When the F_i–V_Ga complex in wurtzite GaN (charge +1, spin 3/2, about C3v symmetry, nucleus: Ga with 4 N at 1.94 to 1.98 Å, 4.94 Å from the atom with the most spin) is calculated with PBEsol on HSE06 geometries (remark: a state with opposed spins is lower; the ground state is unsure), the ⁶⁹Ga quadrupolar coupling constant CQ is 9.15 MHz and the Voronoi atomic spin population ρ is 0.001 electrons.